Computed values

- GdRu2B2 (space group Fddd): r²SCAN Gd-site Vzz -9.00 ×10²¹ V/m², electric field gradient asymmetry η at the gadolinium nucleus 0.53, size of the Gd NMR quadrupolar coupling CQ 276 MHz, highest-frequency Gd NQR line 145 MHz, Ru-site Vzz 11.3 ×10²¹ V/m², electric field gradient asymmetry η at the ruthenium nucleus 0.67
- Ca1 Ga2 Rh1 Zn1 (space group I-4m2): r²SCAN Ca-site Vzz -0.36 ×10²¹ V/m², electric field gradient asymmetry η at the calcium nucleus 0.00, size of the Ca NMR quadrupolar coupling CQ 0.357 MHz, highest-frequency Ca NQR line 0.076 MHz, Rh-site Vzz -5.36 ×10²¹ V/m², electric field gradient asymmetry η at the rhodium nucleus 0.00
- Cl5 K1 Th1 (space group C2/c): r²SCAN+rVV10 K-site Vzz -1.15 ×10²¹ V/m², electric field gradient asymmetry η at the potassium nucleus 0.60, size of the K NMR quadrupolar coupling CQ 1.67 MHz, highest-frequency K NQR line 0.885 MHz, Th-site Vzz 39.2 ×10²¹ V/m², electric field gradient asymmetry η at the thorium nucleus 0.30
- La5 Te4 Zn1 (space group I4/m): r²SCAN+rVV10 Zn-site Vzz -1.80 ×10²¹ V/m², electric field gradient asymmetry η at the zinc nucleus 0.00, size of the Zn NMR quadrupolar coupling CQ 5.31 MHz, highest-frequency Zn NQR line 1.59 MHz, Te-site Vzz 3.92 ×10²¹ V/m², electric field gradient asymmetry η at the tellurium nucleus 0.55